Calculated properties

trigonal AlIn2NSb2 (P3m1, no. 156) was studied in LDA, where its calculated band gap equals 0.00 eV. orthorhombic In3P2N (Imm2, no. 44) was studied in PBEsol, where its formation energy equals -0.06 eV per atom. Within rSCAN, rhombohedral Zr3C (R-3c, no. 167) is found to have a calculated band gap of 0.00 eV. In experiments on unstrained ZnSe (F-43m), the thermal conductivity is 18 W/(m K) (polycrystal, CVD), the thermal conductivity is 18 W/(m K) (300 K, CVD material) and the thermal conductivity is 0.19 W/(cm K) (298 K). Within r2SCAN, zincblende ZnSe (-3% uniaxial deformation along [111]) is found to have a mean lattice thermal conductivity at 300 K of 20.83 W/(m K), a lattice thermal conductivity across the c axis at 300 K of 19.97 W/(m K), a lattice thermal conductivity along the c axis at 300 K of 22.54 W/(m K) and a mean lattice thermal conductivity at 300 K with a single isotope of each element of 22.04 W/(m K). Within optB88-vdW, hexagonal AlHfSi (P-62m, no. 189) is found to have a density of states within about 0.2 eV of the Fermi level of 0.598 states/eV per atom. Within TPSS, YNi2Zn (R-3m) is found to have a formation energy of -0.35 eV per atom. Within DD-PBE0, hexagonal MgSnSe2 (P63mc, no. 186) (+1.6% axial strain along [1-100] at fixed cross-section) is found to have a calculated smallest direct gap of 2.120 eV. In the lab, unstrained CdTe (F-43m) shows a thermal conductivity of 0.06 W/(cm K) (298 K, approximate value). Within PET-OMat-S (machine-learned potential), cubic CdTe (+1.5% uniaxial deformation along [110]) (remark: doubtful) is found to have a mean lattice thermal conductivity at 300 K of 5.759 W/(m K) and a mean lattice thermal conductivity at 300 K with a single isotope of each element of 5.857 W/(m K). tetragonal NbTaHf2C4 (I4/mmm, no. 139) was studied in PBEsol, where its elastic constant C33 equals 639.9 GPa, its elastic constant C44 equals 185.2 GPa, its Poisson's ratio (Hill average) equals 0.207, its longitudinal speed of sound in a polycrystal equals 6.849 km/s, its transverse speed of sound in a polycrystal equals 4.162 km/s and its elastic Debye temperature equals 605.9 K. Within TASK, rhombohedral Cd3SrC4N8 (R-3m, no. 166) (remark: doubtful) is found to have a hole mass (harmonic mean over directions) of 0.812 m_e. Within r2SCAN, CuNiSn (P42/mmc) is found to have a density of states within about 0.2 eV of the Fermi level of 0.408 states/eV per atom. Within PBEsol, WMoVCrC2 (P4mm) (remark: without LO-TO splitting) is found to have a highest zone-center phonon of 669 cm⁻¹. Within PBEsol, HgSc2Se4 (P-42m) is found to have a lowest optical phonon at the zone centre (negative if imaginary) of 21.26 cm⁻¹. monoclinic NiCoTe4 (P2/m, no. 10) was studied in rVV10, where its density of states within about 0.4 eV of the Fermi level equals 0.546 states/eV per atom. Within r2SCAN, rhombohedral In4NP2As (R3m, no. 160) (pressurized to 6 GPa) is found to have a density of states within about 0.2 eV of the Fermi level of 0.062 states/eV per atom. AuAg4 (I4/m) was studied in PBEsol, where its formation energy equals -0.03 eV per atom.